DFT results

Within r²SCAN, BePdV (Pnma, No. 62) is found to have a largest atomic moment of 0.27 μB, a magnetisation of 0.00 T, a size of the spin polarisation at Fermi level of 0.0 % and a lead of parallel spins over the best other order of -2 meV per magnetic atom.
Within r²SCAN, EuRu2Sb2 (I4/mmm) is found to have a net magnetic moment of 1.40 μB per atom.
CrRbH₃ (P6₃/mmc, No. 194) was studied in r²SCAN (remark: the magnetic order is undecided), where its largest atomic moment equals 2.82 μB, its magnetisation equals 0.00 T, its size of the spin polarisation at Fermi level equals 0.0 % and its lead of parallel spins over the best other order equals -3.8 meV per magnetic atom.
Within r2SCAN+rVV10, Zr₂N₂Te (I4/mmm, No. 139) is found to have a volume of 17.3 Å³ per atom.
VSiB (Cmcm, No. 63) was studied in r²SCAN, where its formation energy equals -0.60 eV per atom.
LaB₆ (Pm3̄m, No. 221) was studied in r²SCAN, where its net magnetic moment equals 0.00 μB per atom.
Within r2SCAN+rVV10, MgGaSbTe (P3m1) is found to have a density of 4.62 g/cm³, an energy above competing phases of 45 meV/atom and a cohesive energy of 3.11 eV/atom.
Within r²SCAN, SrTlF₃ (R3̄m, No. 166) is found to have a volume of 19.8 Å³ per atom.
Within an independent-particle absorption spectrum (r2SCAN, shifted to HSE06's gap), ZrSrF₆ (Cmme, No. 67) (gap: HSE06, wavelength: 589, thickness: 500) is found to have a calculated height of the onset of absorption above the band gap of 0.16 eV, a spread of the onset of absorption between polarisations of 0.19 eV, an absorption coefficient at 589 nm of 0.00 per μm, a limiting solar efficiency of a film 500 nm thick of 0.0 %, a refractive index at 589 nm of 1.54 and a birefringence at 589 nm of 0.021.
BeSiO₃ (Ibca, No. 73) was studied in HSE, where its calculated band gap equals 7.58 eV.
IrFe₃ (P4/mmm, No. 123) was studied in r²SCAN, where its density equals 11.73 g/cm³, its cohesive energy equals 5.44 eV/atom and its states at Fermi level equals 0.349 per eV per atom.
Within r²SCAN, Nb2RuB2H (P4/mbm) is found to have a calculated band gap of 0.00 eV.
tetragonal CaTiO3 (I4/mcm) was studied in r2SCANh, where its calculated band gap equals 3.60 eV. In experiments on CaTiO3 (Pnma), the band gap is 3.49 eV.
Within HSE, CsClF4 (Immm) is found to have a calculated least direct gap of 5.47 eV.
Within r2SCAN+U, RbFeCl4 (Cmcm) is found to have a largest atomic moment of 3.98 μB, a magnetisation of 0.00 T and a lead of parallel spins over the best other order of -156.9 meV per magnetic atom.
Within HSE, RaMgAcTaO6 (R-3m) is found to have a calculated band gap of 5.38 eV.